LDA predicts that a neutral Se vacancy (site 2 of 2) in hexagonal Y₂RbCsSe₄ (space group P-6m2, no. 187) (32-atom cell, from the pure elements) (remark: doubtful: it includes the strain energy of another functional's geometry) has a formation energy of 4.74 eV. HISS gives tetragonal Y₂SiSe (space group I4₁/amd, no. 141) a density of states within about 0.2 eV of the Fermi level of 0.082 states/eV per atom. PET-OMat-S (machine-learned potential) gives trigonal ZnSiCS (space group P3m1, no. 156) a volume of 14.2 Å³/atom. PBEsol gives MoRu3Ni2 (space group Amm2) a calculated band gap of 0.00 eV. SCAN+rVV10 gives orthorhombic IrTa (space group Pmma, no. 51) a density of states within about 0.4 eV of the Fermi level of 0.721 states/eV per atom. rev-vdW-DF2 predicts that tetragonal VHf₄C₅ (space group I4/mmm, no. 139) has a density of states within about 0.4 eV of the Fermi level of 0.307 states/eV per atom. PBEsol predicts that a (11-20) slab of trigonal In₂CuAgNi₂ (space group P3m1, no. 156) (6.5 Å film) has a work function of 4.59 eV. PBEsol gives a (10-10) slab of trigonal Sn₆CuAu₂Ni₃ (space group P-31m, no. 162) (12.2 Å film) a surface energy of 1.13 J/m2. MACE-MPA-0 (machine-learned potential) gives tetragonal Ga₅Hf₂ (space group P4/mbm, no. 127) (remark: without LO-TO splitting) a highest zone-center phonon frequency of 165 cm-1. rVV10 predicts that a nanosheet of In₂Te₅(II) (2 layers) has a calculated smallest direct gap of 1.031 eV. r²SCAN gives a (110) slab of cubic GaZnPdRh (space group F-43m, no. 216) (12.7 Å film) a work function of 4.83 eV. HSE06 gives tetragonal Au₂CaGe₂ (space group I4/mmm, no. 139) a density of states within about 0.4 eV of the Fermi level of 0.262 states/eV per atom. PBEsol gives orthorhombic ZrHf₂O (space group Pnna, no. 52) a volume of 17.1 Å³/atom. HSE06 predicts that tetragonal Ir₉Ta₂Zr (space group P4/mmm, no. 123) has a density of states within about 0.4 eV of the Fermi level of 0.292 states/eV per atom. HSEsol predicts that the (10-10) surface of EuHgPb (space group P63mc) (17.2 Å film) has a spin polarisation near the Fermi level of 33.48 % and a largest spin moment on one atom of 7.053 μB. PBEsol predicts that the (100) surface of CuGe2As3 (space group Imm2) (7.9 Å film) has a surface energy of 0.69 J/m2. r²SCAN+D3(BJ) gives a Nb substitutional on Zr (next to 6 Se) in trigonal TiZr₂S₂Se₄ (space group P3m1, no. 156) (1 in 8) a lattice constant a of 3.642 Å, a lattice constant c of 18.03 Å, a mean distance from the doped site to its 6 nearest neighbours of 2.609 Å and a change in volume per atom of -1.632 %. LDA predicts that a neutral Cu vacancy (site 1 of 2) in tetragonal Cu₄ScY₅ (space group P4/mmm, no. 123) (40-atom cell) has a density of states within about 0.4 eV of the Fermi level of 1.059 states/eV per atom. HSE12s+SOC predicts that a (100) slab of tetragonal CrMoW (space group P4/nmm, no. 129) (7.6 Å film) has a work function of 3.87 eV. LDA predicts that monoclinic PdCaAs₂ (space group P2₁/m, no. 11) has a density of states within about 0.4 eV of the Fermi level of 0.350 states/eV per atom. TM predicts that an Al substitutional on Ni in tetragonal NiRhLaSi₂ (space group I-4m2, no. 119) (1 in 5) has a density of states within about 0.4 eV of the Fermi level of 0.698 states/eV per atom. r²SCAN gives a neutral Nb antisite on the Ta site in tetragonal SnNbTa (space group I4mm, no. 107) (27-atom cell) a density of states within about 0.4 eV of the Fermi level of 0.462 states/eV per atom. HSE06 predicts that a Ta substitutional on Zn in chalcopyrite SnZnAs₂ (10% Ta) has a net spin moment of the cell of 1 μB and a largest spin moment on one atom of 0.554 μB. MACE-MPA-0 (machine-learned potential) gives a neutral Hf vacancy (site 3 of 3) in Hf5Co4Pd (space group P4/mmm) (40-atom cell, from the pure elements) a formation energy of 1.88 eV.